Calculated properties

According to r²SCAN, K_V in NV2 [P-31m] (remark: not checked against measurements) has a defect formation energy of dissolved K, chemical potentials fixed by bulk K and bulk V of 7.18 eV.

At the rev-vdW-DF2 level, the surface reaction Ir(PF3)* ⟶ Ir* + PF3* over Si-terminated IrSi (011) (b < a < c) bearing 16.5 Si per nm² of precoverage (1.57 nm² cell) (remark: this method missed its lab check on clean surfaces' barriers; the surface itself rearranges; the layer rearranges into a higher form than its reference, and a lower one may exist; only an estimate, as no saddle converged) shows a forward activation barrier from the adsorbed reactant of 1.22 eV.